With PBEsol on r2SCAN+rVV10 geometries, we obtain for a slab model of the orthorhombic Pca21 ZrO2 (011) surface (free-standing, 6 cation layers) (polar c axis, F⁻ adsorption on the positive face and F-for-O substitution on the negative face, 1 of each per 38 Å² surface cell) (remark: not checked against measurements; the bare film is only metastable) an energy change from the bare film (per pair of charges put on the faces, taking up HF and giving off H2O, negative if favorable) of -3.846 eV.

With LDA on r2SCAN+rVV10 geometries, we obtain for a free-standing (010) film of 6 cation layers cut from polar orthorhombic (Pca21) HfO2 (polar axis c, with 2 × (O replaced by NH) on each face per 26 Å² cell) (remark: not checked against measurements; the bare film is only metastable) an energy change from the bare film (per O replaced by NH, taking up NH3 and giving off H2O, negative if favorable) of 0.735 eV.

Calculations on a free-standing (111) film of 5 cation layers cut from non-polar orthorhombic (Pbcn) Hf0.5Zr0.5O2 (indexed on a 4.9 × 5.7 × 5.2 Å cell, Hf and Zr in alternate planes, with 2 × (O replaced by NH) on each face per 48 Å² cell) with r2SCAN+rVV10 (remark: not checked against measurements; the bare film is only metastable; it may have no barrier to the lower form; only metastable) yield an energy change from the bare film (per O replaced by NH, taking up NH3 and giving off H2O, negative if favorable) of 1.210 eV.